Calculated properties

Q: What does HSE give for the (100) surface of Al5P4Sb (space group I-4) (17.7 Å film)?
A: The computed minimum direct band gap is 1.709 eV.

Q: What does HSE give for Sc$_{\mathrm{Ca}}$ in brownmillerite Al$_{2}$Ca$_{2}$O$_{5}$ (1 in 8)?
A: The computed largest spacing between adjacent energy levels near the Fermi level is 3.941 eV, the computed HOMO-LUMO energy gap ΔE$_{HL}$ is 1.234 eV, the net magnetic moment of the simulation cell (spin only) is 1 μ_B and the largest atomic spin magnetic moment is 0.434 μ_B.

Q: What does r²SCAN+rVV10 give for V$_{\mathrm{Au}}^{0}$ (site 2 of 2) in tetragonal Au$_{3}$MnPd$_{12}$ (space group P4/mmm) (32-atom cell)?
A: The electronic density of states near the Fermi level (within about 0.4 eV) is 1.017 states/eV per atom, the near-E$_{F}$ spin polarization is -10.72 % and the largest atomic spin magnetic moment is 4.306 μ_B.

Q: What does GAM give for the trigonal AsI$_{6}$MnTl (11$\bar{2}$0) surface (space group P312) (14.6 Å film)?
A: The ionisation energy is 5.64 eV.

Task: estimate the r²SCAN result for Ru3CoAl4 (space group P4/mmm).
Answer: a-axis length 2.950 Å and lattice parameter c 11.78 Å

Q: What does r²SCAN+D3(BJ) give for W$_{\mathrm{V}}$ in monoclinic NbS$_{5}$V (space group P2$_{1}$/m) (1 in 4) (remark: doubtful: the cells may be in different spin or electronic states, so their differences needn't come from the stated change)?
A: The average distance from the impurity site to the 6 nearest atoms is 2.433 Å and the change in average atomic volume is 1.260 %.

Task: estimate the r²SCAN result for Cu$_{\mathrm{Ni}}$ (next to 4 Ir and 8 Ni) in tetragonal IrNi$_{2}$Rh (space group P4mm) (1 in 16).
Answer: electronic density of states near the Fermi level (within about 0.4 eV) 1.282 states/eV per atom, near-E$_{F}$ spin polarization -22.54 %, net magnetic moment of the simulation cell (spin only) 11.77 μ_B and largest atomic spin magnetic moment 0.786 μ_B

Q: What does HSE give for Ba3NiO4 (space group R-3c)?
A: The computed largest spacing between adjacent energy levels near the Fermi level is 3.474 eV, the computed HOMO-LUMO energy gap ΔE$_{HL}$ is 3.474 eV and the largest atomic spin magnetic moment is 1.485 μ_B.

Task: estimate the LDA result for Y$_{\mathrm{i}}^{0}$ in tetragonal As$_{3}$CuNi$_{4}$Y$_{2}$ (space group P$\bar{4}$m2) (30-atom cell).
Answer: electronic density of states near the Fermi level (within about 0.4 eV) 0.507 states/eV per atom

Q: What does BEEF-vdW give for the (10-11) surface of Pt4Ag (space group R-3m) (9.5 Å film)?
A: The electronic density of states near the Fermi level (within about 0.2 eV) is 1.361 states/eV per atom.

Task: estimate the r²SCAN result for Ge$_{\mathrm{S}}$ in beta-CCuNS (space group P6$_{3}$mc) (1 in 8) (remark: doubtful).
Answer: net magnetic moment of the simulation cell (spin only) 0.499 μ_B and largest atomic spin magnetic moment 0.054 μ_B

Task: estimate the HSE result for Bi$_{\mathrm{Ga}}$ in tetragonal AgGaS$_{2}$ (1 in 8).
Answer: computed largest spacing between adjacent energy levels near the Fermi level 2.047 eV and computed HOMO-LUMO energy gap ΔE$_{HL}$ 2.047 eV
Measurements on undoped AgGaS2 (chalcopyrite, I-42d) find a band gap of 2.55 eV.

Q: What does HSEsol give for the (101) surface of ZrTi4 (space group I4/m) (10.5 Å film)?
A: The electronic density of states near the Fermi level (within about 0.2 eV) is 1.006 states/eV per atom.

Q: What does PET-OMat-S (machine-learned potential) give for Sn$_{\mathrm{Al}}$ in hexagonal AlCsF$_{4}$ (1 in 6)?
A: The substitution energy is 5.97 eV.

Q: What does B1WC give for Se$_{\mathrm{Si}}$ in monoclinic CN$_{4}$Si$_{2}$ (space group Pc) (1 in 8)?
A: The computed largest spacing between adjacent energy levels near the Fermi level is 3.929 eV and the computed HOMO-LUMO energy gap ΔE$_{HL}$ is 3.929 eV.

Q: What does vdW-DF3-opt1 give for a (110) slab of CaMgYZn (about 10 Å thick, with Li for the outermost Ca)?
A: The electronic density of states near the Fermi level (within about 0.2 eV) is 0.826 states/eV per atom.

Q: What does GGA-PBEsol give for Sr substituting for Ba in BaMgAu (space group P-6m2) (1 in 8)?
A: The electronic density of states near the Fermi level (within about 0.4 eV) is 0.720 states/eV per atom.

Task: estimate the r²SCAN result for the (110) surface of Zr2Pt2GaBi (space group I-42d) (4.5 Å film).
Answer: avg. NN distance r$_{NN}$ 2.602 Å, film thickness t from the outermost nuclear positions 3.060 Å and minimum distance between any two atoms 2.503 Å

Q: What does WC give for the orthorhombic Ca$_{2}$Cu$_{3}$O$_{5}$ (100) surface (space group Cmmm) (5.8 Å film)?
A: The electronic density of states near the Fermi level (within about 0.2 eV) is 0.360 states/eV per atom.

Task: estimate the GGA-PBEsol result for tetragonal F$_{8}$Fe$_{2}$Hf (space group I$\bar{4}$2m).
Answer: bulk modulus 120 GPa

Q: What does r²SCAN give for the trigonal Ag$_{2}$LaLiP$_{2}$ (10$\bar{1}$0) surface (space group P$\bar{3}$m1) (3.7 Å film)?
A: The computed bandgap is 0.00 eV.

Task: estimate the GGA-PBEsol result for orthorhombic Ag$_{3}$AsS$_{4}$ (space group Pmn2$_{1}$).
Answer: computed HOMO-LUMO energy gap ΔE$_{HL}$ 0.267 eV

Q: What does PBEsol+D3(BJ) give for orthorhombic BaGe$_{2}$Sr (space group Pmc2$_{1}$)?
A: The electronic density of states near the Fermi level (within about 0.2 eV) is 0.363 states/eV per atom.

Task: estimate the PET-MAD-S 1.6+D3(BJ) (machine-learned potential) result for a neutral Se-on-Te antisite (site 1 of 2) in Hf5S5Se3Te2 (space group Cm) (30-atom cell, from the pure elements).
Answer: E$_{f}$ -0.88 eV